Computed values

At the r2SCAN+rVV10 level, W(CO)₆/hydroxylated m-HfO₂(001), bridging OH density 7.6 nm⁻² (0.95 intact molecules per nm²) shows a deformation energy of the surface of 0.04 eV, a deformation energy of the adsorbate of 0.02 eV, an interaction energy of the deformed adsorbate and surface of -0.81 eV and a nonlocal dispersion term of the adsorption energy of -0.48 eV. At the r2SCAN+rVV10 level, acetic acid adsorbed on β-Si3N4(10-10) with 4.5 NH2 and 4.5 NH per nm² (0.76 intact molecules per nm²) shows a deformation energy of the surface of 0.29 eV, a deformation energy of the adsorbate of 0.30 eV, an interaction energy of the deformed adsorbate and surface of -1.57 eV and a nonlocal dispersion term of the adsorption energy of -0.27 eV.